## MoTiN2 [P3m1], neutral nitrogen vacancy (V_N) (site 1 of 4), 32-atom simulation cell, with respect to the elemental phases
DFT (PBEsol) results
formation energy: 3.74 eV

## CuPt-ordered InP0.5As0.5, neutral arsenic-on-phosphorus antisite defect (As_P), 28-atom simulation cell, with respect to the elemental phases
SevenNet-0 (machine-learned potential) results
formation energy: -0.02 eV

## delta-molybdenum mononitride [P63mc], neutral molybdenum vacancy (V_Mo) (site 1 of 2), N-rich environment, 32 atoms per supercell
DFT (LDA) results
remark: doubtful: it includes the strain energy of another functional's geometry
formation energy: -0.03 eV

## HfZr5N6 [P-6m2], neutral N vacancy (site 2 of 3), 36-atom cell, from the pure elements
DFT (PBE) results
formation energy: 3.13 eV